Simulation summary

Crystal	Symmetry	Theory	Result
FeNi4Pt3	Immm	r2SCAN meta-GGA	states at Fermi level with spin-orbit coupling 0.82 per eV per atom; cohesive energy with spin-orbit coupling 4.96 eV/atom
trigonal UFr2Cl6	P-3m1, No. 164	r2SCAN+U	mean electron mass 16.00 m_e